Calculated properties

We ran r2SCAN+SOC on a (100)-oriented Ga2InN2As surface in #44 (3.4 Å slab) and found that its electron affinity (EA) is 3.83 eV. When the (11-20) surface of Sn4GeTe5 in R-3m (6.6 Å film) is calculated with HISS (remark: doubtful: the cells may differ in a second way, such as a distortion that only some of them made, so their differences needn't come from the stated change), the electron affinity (EA) is 4.37 eV. We ran HISS on a two-dimensional crystal of RhSbSe4 and found that its electron affinity (EA) is 5.19 eV. When a two-dimensional crystal of HfSeTe in #11 (layer number N = 1) is calculated with MS-PBEl, the electron affinity (EA) is 4.75 eV. We ran DFT-HSE06 on the (100) surface of MgPb2SSe2 in Imm2 (8.1 Å film) and found that its electron affinity (EA) is 2.99 eV. When a two-dimensional crystal of ordered ZrS0.5Se0.5Te in #6 (3-layer) is calculated with HSE06+D3(BJ) (remark: doubtful), the electron affinity (EA) is 4.79 eV. When the (100) surface of BaSrMgAs2 in Cmc21 (9.0 Å film) is calculated with HISS+SOC, the electron affinity (EA) is 2.58 eV. We ran LAK on a sheet of ZrSnS4 in Pmc21 (2 layers) and found that its electron affinity (EA) is 6.06 eV. We ran DFT-PBEsol on a (100)-oriented Ag2Cs3Cl3Br2 surface in #139 (10.2 Å slab) and found that its electron affinity (EA) is 2.80 eV. We ran HISS on a (010)-oriented Hg2MgS3 surface in #44 (6.1 Å slab) and found that its electron affinity (EA) is 3.97 eV. When a (001)-oriented PbCa4Te5 surface in #139 (15.8 Å slab) is calculated with DFT-HSE06, the electron affinity (EA) is 2.86 eV. We ran TM on a (010)-oriented ordered CdS0.2Se0.2Te0.6 surface in #8 (4.4 Å slab) and found that its electron affinity (EA) is 3.46 eV. We ran DFT-r2SCAN on a (010)-oriented CuAuRb2Te2 surface in #12 (8.1 Å slab) and found that its electron affinity (EA) is 2.91 eV. We ran DFT-PBEsol on a two-dimensional crystal of Sb2STe2 (remark: doubtful) and found that its electron affinity (EA) is 4.57 eV. When a (010)-oriented ordered In0.5Ga0.5As surface in #26 (21.6 Å slab) is calculated with MGGAC, the electron affinity (EA) is 3.94 eV. When a (0001)-oriented PbLi2Na2Sb2 surface in #166 (8.4 Å slab) is calculated with MS2, the electron affinity (EA) is 1.84 eV. We ran HSE12 on a (100)-oriented TiSiO4 surface in #113 (8.7 Å slab) and found that its electron affinity (EA) is 4.76 eV. When the (010) surface of MgCdZn3Te5 in Cm (8.8 Å film) is calculated with DFT-r2SCAN, the electron affinity (EA) is 3.26 eV. When a (110)-oriented AuCa2N surface in #63 (6.8 Å slab) is calculated with DFT (LDA), the electron affinity (EA) is 2.71 eV. When a (100)-oriented ordered InP0.4As0.2Sb0.4 surface in #44 (8.7 Å slab) is calculated with HISS, the electron affinity (EA) is 3.71 eV. We ran DFT-HSE06 on a (100)-oriented SnPb4Se2Te3 surface in #107 (6.7 Å slab) and found that its electron affinity (EA) is 3.96 eV. When a (100)-oriented Ba4SbBiO surface in #107 (5.2 Å slab) is calculated with DFT-HSE06, the electron affinity (EA) is 1.38 eV. We ran optB88-vdW on a two-dimensional crystal of NbSeSI2 in #2 (2-layer) and found that its electron affinity (EA) is 3.95 eV. We ran DFT-PBEsol on a (001)-oriented ZnTlCl3 surface in #12 (19.4 Å slab) and found that its electron affinity (EA) is 2.99 eV. We ran DFT-r2SCAN on a (010)-oriented ordered AlP0.25As0.25Sb0.5 surface in #8 (4.1 Å slab) and found that its electron affinity (EA) is 3.65 eV. We ran DFT-r2SCAN on a (0001)-oriented V2Mg3O8 surface in #166 (13.7 Å slab) and found that its electron affinity (EA) is 5.65 eV. We ran TASK on a (110)-oriented AgHS surface in #40 (10.8 Å slab) and found that its electron affinity (EA) is 2.89 eV. We ran DFT (LDA) on the (001) surface of HfO2 in C2/m (8.1 Å film) and found that its electron affinity (EA) is 4.34 eV. In the lab, HfO2 (phase not stated) shows an electron affinity of 2.5 eV. When the (001) surface of BaTeSe2 in C2/c (7.2 Å film) is calculated with rVV10, the electron affinity (EA) is 4.26 eV. We ran HSE12 on the (100) surface of Zn6S5Se in C2 (5.7 Å film) and found that its electron affinity (EA) is 3.04 eV. We ran DFT-r2SCAN on a (010)-oriented α-OsP4 surface in #14 (14.0 Å slab) and found that its electron affinity (EA) is 4.96 eV. We ran r2SCAN+rVV10 on a (10-10)-oriented Sc2S3 surface in #167 (7.4 Å slab) and found that its electron affinity (EA) is 4.57 eV.